Simulation summary

GGA-PBEsol predicts that MgRhPtAl (space group F4̄3m, No. 216) has a density of electronic states g(E) within roughly 0.2 eV on either side of the Fermi level of 0.469 states/eV per atom, a Fermi velocity averaged over the Fermi surface of 4.649 10⁵ m/s, a polycrystalline shear modulus in the Voigt-Reuss-Hill approximation of 56.58 GPa, a VRH-averaged elastic modulus E of 153.1 GPa, a single-crystal elastic constant C11 of 204.2 GPa and a single-crystal elastic constant C12 of 157.2 GPa.
HSE06 predicts that TiVNb₂N₂ (space group Imm2, No. 44) has a density of electronic states g(E) within roughly 0.2 eV on either side of the Fermi level of 0.457 states/eV per atom.